First-principles data

We ran LAK on r²SCAN geometries on an O atom (bonded to 1 In, 1 Ga and 1 Zn; 3.28 Å from the defect) at interstitial H (charge -1; as H on metal; nearest metals In at 1.8 Å, Ga at 1.9 Å, Ga at 2.5 Å, Ga at 2.8 Å and In at 3.8 Å) in amorphous InGaZnO4 (cooled at 3 K/ps) (remark: such values missed their lab check; a learned potential made the glass; usually not the lowest form at this charge; includes a lasting rearrangement of the glass) and found that its nuclear quadrupole coupling constant C_Q of ¹⁷O is 4.38 MHz.
We ran r²SCAN on an O atom (bonded to 2 In and 2 Zn; 2.77 Å from the defect) at interstitial H (charge -1; as H on metal; nearest metals In at 1.9 Å, In at 2.2 Å, In at 2.5 Å, In at 2.6 Å and Zn at 3.2 Å) in amorphous In-Ga-Zn oxide (In:Ga:Zn = 4:1:1) (remark: such values missed their lab check; a learned potential made the glass; usually not the lowest form at this charge; includes a lasting rearrangement of the glass; the sign means little, as η is near 1) and found that its nuclear quadrupole coupling constant C_Q of ¹⁷O is 2.40 MHz and its η_Q is 0.90.
We ran LAK on r²SCAN geometries on an O atom (neighbours Zn at 1.90 Å (which has 4 O), Zn at 1.95 Å (4 O), Zn at 2.13 Å (4 O), In at 2.15 Å (6 O); 2.44 Å from the defect) at interstitial H (charge -1; as H on metal; nearest metals Zn at 1.7 Å, Zn at 1.7 Å, Zn at 2.6 Å, Zn at 2.6 Å and Zn at 2.7 Å) in a-InZnO (In:Zn = 1:3) (remark: such values missed their lab check; a learned potential made the glass; usually not the lowest form at this charge) and found that its nuclear quadrupole coupling constant C_Q of ¹⁷O is -1.02 MHz and its η_Q is 0.50.
When an O atom (bonded to 2 In, 1 Ga and 1 Zn; 3.30 Å from the defect) at an O vacancy holding one H (charge +1; as H on metal; the missing O was bonded to 3 In; nearest metals In at 2.0 Å, In at 2.2 Å, In at 2.2 Å, Ga at 3.0 Å and Zn at 3.1 Å) in amorphous multicomponent oxide with In, Ga and Zn cations in a mole ratio of 4:2:3 is calculated with LAK on r²SCAN geometries (remark: such values missed their lab check; a learned potential made the glass), the nuclear quadrupole coupling constant C_Q of ¹⁷O is -2.55 MHz.
When an O atom (bonded to 2 In, 1 Ga and 1 Zn at 1.86 to 2.26 Å) in amorphous In-Ga-Zn oxide (In:Ga:Zn = 1:1:2) (defect-free, quenched sample 6) is calculated with r²SCAN with semicore states (remark: such values missed their lab check; a learned potential made the glass), the nuclear quadrupole coupling constant C_Q of ¹⁷O is -2.43 MHz.
We ran HSE06 on r²SCAN geometries on an O atom (bonded to 1 In, 1 Ga and 1 Zn; 2.87 Å from the defect) at interstitial H (charge +1; as a hydroxyl; nearest metals Ga at 2.5 Å, Ga at 2.6 Å, In at 2.9 Å, In at 3.3 Å and Zn at 3.5 Å) in amorphous multicomponent oxide with In, Ga and Zn cations in a mole ratio of 1:3:2 (remark: such values missed their lab check; a learned potential made the glass) and found that its nuclear quadrupole coupling constant C_Q of ¹⁷O is 5.68 MHz.
When an O atom (bonded to 2 In and 1 Ga at 1.78 to 2.14 Å) in amorphous In-Ga oxide (In:Ga = 3:1) (defect-free, quenched sample 3) is calculated with LAK on r²SCAN geometries (remark: such values missed their lab check; a learned potential made the glass), the nuclear quadrupole coupling constant C_Q of ¹⁷O is 4.23 MHz.
We ran r²SCAN on an O atom (bonded to 2 In and 1 Ga; to 2 In and 2 Ga without the defect; 3.83 Å from the defect) at an O vacancy holding one H (charge +1; as H on metal; the missing O was bonded to 2 In and 1 Ga; nearest metals Ga at 1.9 Å, In at 2.2 Å, In at 2.4 Å, Ga at 3.0 Å and Ga at 3.4 Å) in amorphous In-Ga oxide (In:Ga = 1:2) (remark: such values missed their lab check; a learned potential made the glass) and found that its nuclear quadrupole coupling constant C_Q of ¹⁷O is 4.04 MHz and its η_Q is 0.60.
We ran LAK on r²SCAN geometries on an O atom (bonded to 3 In; 2.91 Å from the defect) at an O vacancy holding two H (charge +2; as one H on metal and a hydroxyl; the missing O was bonded to 3 In and 1 Ga; nearest metals Ga at 1.8 Å, In at 2.3 Å, In at 2.5 Å, In at 2.5 Å and Ga at 3.6 Å) in amorphous multicomponent oxide with In, Ga and Zn cations in a mole ratio of 2:1:2 (remark: such values missed their lab check; a learned potential made the glass) and found that its nuclear quadrupole coupling constant C_Q of ¹⁷O is 4.66 MHz.
We ran r²SCAN on an O atom (neighbours In at 2.13 Å (which has 5 O), In at 2.14 Å (5 O), In at 2.21 Å (6 O), In at 2.24 Å (6 O); 3.0 Å from the defect) at interstitial H (charge -1; as H on metal; nearest metals In at 2.0 Å, In at 2.0 Å, Zn at 2.4 Å, Zn at 2.8 Å and In at 3.6 Å) in amorphous multicomponent oxide with In, Ga and Zn cations in a mole ratio of 5:1:3 (remark: such values missed their lab check; a learned potential made the glass; usually not the lowest form at this charge) and found that its nuclear quadrupole coupling constant C_Q of ¹⁷O is 1.98 MHz and its η_Q is 0.28.
We ran HSE06 on r²SCAN geometries on an O atom (bonded to 1 In, 1 Ga and 2 Zn; 3.75 Å from the defect) at an O vacancy (charge +2; the missing O was bonded to 1 In, 2 Ga and 1 Zn; nearest metals Ga at 1.9 Å, Ga at 2.2 Å, Zn at 2.3 Å, In at 2.7 Å and Ga at 3.0 Å) in amorphous In-Ga-Zn oxide (In:Ga:Zn = 2:3:1) (remark: such values missed their lab check; a learned potential made the glass; the sign means little, as η is near 1) and found that its nuclear quadrupole coupling constant C_Q of ¹⁷O is -2.77 MHz.
When an O atom (bonded to 2 Ga and 1 Zn; 2.72 Å from the defect) at an O vacancy holding two H (charge +2; as one H on metal and a hydroxyl; the missing O was bonded to 2 Ga and 1 Zn; nearest metals Ga at 1.7 Å, Ga at 2.1 Å, Zn at 2.2 Å, Zn at 3.3 Å and Zn at 3.5 Å) in amorphous Ga-Zn oxide (Ga:Zn = 1:1) is calculated with r²SCAN (remark: such values missed their lab check; a learned potential made the glass), the nuclear quadrupole coupling constant C_Q of ¹⁷O is 4.90 MHz and the η_Q is 0.54.
We ran r²SCAN with semicore states on an O atom (bonded to 3 In at 2.06 to 2.19 Å) in amorphous multicomponent oxide with In, Ga and Zn cations in a mole ratio of 3:1:1 (quenched sample no. 2, free of defects) (remark: such values missed their lab check; a learned potential made the glass) and found that its nuclear quadrupole coupling constant C_Q of ¹⁷O is 5.32 MHz.
When an O atom (bonded to 3 Ga at 1.85 to 1.98 Å) (the lower in coupling of 2 such) in amorphous Ga2O3 (defect-free, quenched sample 3) is calculated with r²SCAN with semicore states (remark: such values missed their lab check; a learned potential made the glass), the nuclear quadrupole coupling constant C_Q of ¹⁷O is -3.52 MHz.
When an O atom (bonded to 3 In and 1 Ga; 3.85 Å from the defect) at interstitial H (charge -1; as H on metal; nearest metals In at 1.8 Å, In at 2.2 Å, In at 2.5 Å, In at 3.0 Å and In at 3.2 Å) in a-InGaO (In:Ga = 2:1) is calculated with LAK on r²SCAN geometries (remark: such values missed their lab check; a learned potential made the glass; usually not the lowest form at this charge; includes a lasting rearrangement of the glass), the nuclear quadrupole coupling constant C_Q of ¹⁷O is -1.09 MHz.
We ran r²SCAN with semicore states on an O atom (bonded to 2 In at 1.99 Å) in amorphous multicomponent oxide with In, Ga and Zn cations in a mole ratio of 2:1:1 (quenched sample no. 5, free of defects) (remark: such values missed their lab check; a learned potential made the glass) and found that its nuclear quadrupole coupling constant C_Q of ¹⁷O is 5.73 MHz.